Computed values

Calculations on rock-salt ScN (Fm3̄m, #225) (+3% biaxial strain in (110), no Poisson relaxation) with PET-OMat-S (machine-learned potential) yield a strain-induced change in total energy of 29.84 meV per atom and an average in-plane stress (tensile positive) of 13.04 GPa.
Calculations on tetragonal In₂CdS₄ (I4̄2m, #121) ([001], [100] shear strain component = +3%) with PBEsol yield a strain-induced change in total energy of 1.470 meV per atom and a shear component of the stress tensor of 0.629 GPa.
Calculations on D022 Ni₃Nb (uniaxial strain ε = -1% along [001]) with PET-OMat-S (machine-learned potential) yield a strain-induced change in total energy of 0.717 meV per atom and a tension-positive uniaxial stress of -1.772 GPa.
Calculations on hexagonal CoVGe (P6₃/mmc, #194) (biaxial ε∥ = -0.8%, (0001) plane) with vdW-DF3-opt1 yield a strain-induced change in total energy of 2.207 meV per atom and an average in-plane stress (tensile positive) of -3.534 GPa.
With PET-OMAD-S (machine-learned potential), we obtain for rhombohedral InAgSe₂ (R3̄m, #166) (uniaxial strain ε = -0.75% along [11̄00]) a strain-induced change in total energy of 0.251 meV per atom and a tension-positive uniaxial stress of -0.487 GPa.
Calculations on fluorite-type In₂Au (uniaxial strain ε = +0.75% along [110]) with CHGNet 0.3.0 (machine-learned potential) yield a strain-induced change in total energy of 0.038 meV per atom and a tension-positive uniaxial stress of 0.080 GPa.
With PET-OMAD-S+D3(BJ) (machine-learned potential), we obtain for gamma-InSe (R3m, #160) (uniaxial strain ε = +1.5% along [11̄00]) a strain-induced change in total energy of 0.972 meV per atom and a tension-positive uniaxial stress of 0.770 GPa.
With PBEsol, we obtain for kesterite SnZnCu₂Se₄ ([110], [001] shear strain component = +1.5%) a strain-induced change in total energy of 0.555 meV per atom and a shear component of the stress tensor of 0.531 GPa.
With MACE-MPA-0 (machine-learned potential), we obtain for CGe2Si5 (P3m1) (+1.5% shear strain between [11-20] and [1-100]) a strain-induced change in total energy of 0.494 meV per atom and a shear component of the stress tensor of 0.562 GPa.
Calculations on 3R graphite (C) (biaxial ε∥ = -2.4%, (0001) plane) with vdW-DF3-opt2 yield a strain-induced change in total energy of 42.61 meV per atom and an average in-plane stress (tensile positive) of -34.12 GPa.
Calculations on Ag2HgGeS3Te (Cm) (+3% biaxial strain in the (001) plane, other dimensions held) with SevenNet-0 (machine-learned potential) yield a strain-induced change in total energy of 12.09 meV per atom and an average in-plane stress (tensile positive) of 2.357 GPa.
Calculations on tetragonal GaB₂N₂P (I4̄m2, #119) (biaxial ε∥ = +2.4%, (001) plane) with PBEsol+D3 yield a strain-induced change in total energy of 12.53 meV per atom and an average in-plane stress (tensile positive) of 8.862 GPa.
Calculations on tetragonal Al₂GaPAs₂ (I4̄m2, #119) (uniaxial strain ε = -1% along [001]) with vdW-DF3-opt1 yield a strain-induced change in total energy of 0.526 meV per atom and a tension-positive uniaxial stress of -0.754 GPa.
Calculations on GaAl2NP2 (P3m1) (-0.5% biaxial strain in the (0001) plane) with HSE06 yield a strain-induced change in total energy of 0.827 meV per atom and an average in-plane stress (tensile positive) of -1.395 GPa.
With PBEsol, we obtain for orthorhombic ZrSi₂C₃ (Imm2, #44) (uniaxial strain ε = -1.5% along [010]) a strain-induced change in total energy of 1.595 meV per atom and a tension-positive uniaxial stress of -2.861 GPa.
Calculations on tetragonal Ga₃CuAs₂Te₂ (P4̄m2, #115) (biaxial ε∥ = -0.5%, (110) plane) with PET-OMat-S+D3(BJ) (machine-learned potential) yield a strain-induced change in total energy of 0.386 meV per atom and an average in-plane stress (tensile positive) of -0.469 GPa.